1. parkerite-type Bi$_{2}$Ni$_{3}$Se$_{2}$, $\mathrm{Pt_{Ni}}$ (site 1 of 3), 1 in 12: AM05 (remark: doubtful: it includes the strain energy of another functional's geometry) substitution energy -0.07 eV
2. trigonal NiMnS$_{2}$O$_{8}$ (space group P-3m1): HSE06 hybrid DFT largest spin moment on one atom 4.576 μB
3. monoclinic ZrTl$_{2}$Br$_{6}$ (space group C2/m), (1 1 0) surface plane, 11.9 Å film: DFT (PBEsol) (remark: doubtful: the cells may differ in a second way, such as a distortion that only some of them made, so their differences needn't come from the stated change) calculated band gap 2.53 eV
4. orthorhombic In$_{2}$PSb (space group Ima2): r2SCAN+SOC calculated band gap 0.00 eV